Computed values

a free-standing (001) slab of monoclinic (P21/c) ZrO2 with 6 cation layers ((2×1) slab cell, clean, 1 Ta-for-Zr and 1 N-for-O substitutions per 54 Å² surface unit cell, dopants in the subsurface cation layer (second from the surface)) was studied in r²SCAN+rVV10 (remark: this method missed its lab check), where its E_seg relative to the middle of the film (negative means favorable) equals -0.190 eV per Ta.